When rock-salt manganese(II) telluride (Fm-3m, No. 225) is calculated with LAK (remark: not the ground state), the net moment is 2.50 μB per atom. When SbInNi₂O₆ (R3, No. 146) (+3% biaxial strain in the (0001) plane, other dimensions held) is calculated with HSE03, the net moment is 0.00 μB per atom. When V2InO4 (Fd-3m) (on the lattice of V2AlO4) is calculated with DFT (LDA), the net moment is 0.28 μB per atom. When Ba3Fe2TiO8 (Ama2) is calculated with PBE+U, the net moment is 0.00 μB per atom. We ran DFT-PBE on intermetallic LaFe₃Sn₂ (P6/mmm, No. 191) and found that its net moment is 1.01 μB per atom. We ran rSCAN on Fe2Co2Pt (I4mm) (on the lattice of Fe2Co2Ni) and found that its net moment is 1.72 μB per atom. When titanium rhenium molybdenum sulfide (Ti₂ReMoS₈) (P3m1, No. 156) (+4.5% shear strain between [11-20] and [1-100]) is calculated with PBE+D3(BJ), the net moment is 0.02 μB per atom. We ran DFT-PBE on SrCdRuO4 (I4mm) (remark: doubtful) and found that its net moment is 0.03 μB per atom. We ran DFT-PBE on barium cobalt rhenium oxide (Ba₂CoReO₆) (Fm-3m, No. 225) and found that its net moment is 0.20 μB per atom. We ran DFT-PBE on intermetallic MnGa₄ (Im-3m, No. 229) (+1.2% biaxial strain in the (001) plane) and found that its net moment is 0.00 μB per atom. When intermetallic MnFe₅Ni₆ (P4/mmm, No. 123) (-3% biaxial strain in the (001) plane) is calculated with DFT-PBE, the net moment is 1.41 μB per atom. When intermetallic Mn₂FePd₃ (Cmmm, No. 65) is calculated with DFT-PBE, the net moment is 1.78 μB per atom. We ran SCAN on CsLuMn2O6 (P-6m2) (at 1.5 GPa) and found that its net moment is 0.60 μB per atom. We ran DFT-PBE on zirconium palladium nickel silicide (Zr₆Pd₆NiSi₁₆) (Fm-3m, No. 225) and found that its net moment is 0.00 μB per atom. When magnesium ferrite (MgFe₂O₄) (I4₁/amd, No. 141) is calculated with PBE0, the net moment is 0.00 μB per atom. As measured, MgFe2O4 (spinel, Fd-3m) has a saturation moment per atom of 0.157 μB (extrapolated to 0 K). When thallium nickel vanadium oxide (TlNiVO₄) (Pnma, No. 62) is calculated with PBE+U, the net moment is 0.00 μB per atom.